Calculated properties

With r²SCAN, we obtain for migration of the Mo interstitial in quartz-type germanium dioxide (path: the lowest for long-range travel along one line, charge +2) (remark: a rival form or path lies close; the supercell may bias an open shell's anisotropy; not checked against measurements) a slope of the migration barrier with tensile biaxial strain in the (001) plane of 30 meV/%, a slope of the migration barrier with tensile strain under uniaxial stress along [100] (minimum over orientations) of 8 meV/% and a slope of the migration barrier with tensile strain under uniaxial stress along [100] (maximum over orientations) of 11 meV/%.
With HSE06, we obtain for Ni migration by the vacancy mechanism in CaF2 [Fm-3m] (path: the lowest for long-range travel, on Ca's site, paired with a vacancy of Ca, charge -2) (remark: a rival form or path lies close; the supercell may bias an open shell's anisotropy; not checked against measurements) a slope of the migration barrier with tensile biaxial strain in the (001) plane (minimum over orientations) of -168 meV/%, a slope of the migration barrier with tensile biaxial strain in the (001) plane (maximum over orientations) of -12 meV/%, a slope of the migration barrier with tensile strain under uniaxial stress along [110] (minimum over orientations) of -81 meV/% and a slope of the migration barrier with tensile strain under uniaxial stress along [110] (maximum over orientations) of 75 meV/%.
With HSE06, we obtain for migration of the Ru interstitial in cassiterite (tin dioxide) (path: the lowest for long-range travel, charge +2) (remark: a change of spin could lower the barrier; a rival form or path lies close; the supercell may bias an open shell's anisotropy; not checked against measurements) a slope of the migration barrier with tensile biaxial strain in the (001) plane of 169 meV/% and a slope of the migration barrier with tensile strain under uniaxial stress along [100] of 35 meV/%.
Calculations on Mn migration by the interstitial mechanism in monoclinic ZrO2 [P21/c] (path: the lowest for long-range travel along one line, charge +2) with PBEsol (remark: a change of spin could lower the barrier; a rival form or path lies close; the supercell may bias an open shell's anisotropy; not checked against measurements) yield a slope of the migration barrier with tensile biaxial strain in the (001) plane of -45 meV/% and a slope of the migration barrier with tensile strain under uniaxial stress along [100] of 19 meV/%.
With r²SCAN, we obtain for migration of the Ni interstitial in anatase titanium dioxide (path: the lowest for long-range travel, charge +2) (remark: a rival form or path lies close; the supercell may bias an open shell's anisotropy; not checked against measurements) a slope of the migration barrier with tensile biaxial strain in the (001) plane of 63 meV/%, a slope of the migration barrier with tensile strain under uniaxial stress along [100] (minimum over orientations) of -38 meV/% and a slope of the migration barrier with tensile strain under uniaxial stress along [100] (maximum over orientations) of 89 meV/%.